1. NbFeRu2 (P4/mmm, tetragonal): DFT-r2SCAN energy of formation -0.20 eV/atom